First-principles data

Formula & Case & Functional & Remark & Height of S above the clean surface's top atoms [Å] & Distance from S to the nearest Si [Å] & Distance from S to the nearest Zr [Å] & Bader charge of S [e] \\
\hline
subsurface interstitial S under the Si-terminated ZrSi2(021) surface & axes c < a < b, 1.6 S atoms/nm², most stable site up to 2.58 Å deep & rev-vdW-DF2 & metastable, as a structure with a displaced host atom lies over 1 eV lower & -2.58 & 2.10 & 2.37 & -1.42 \\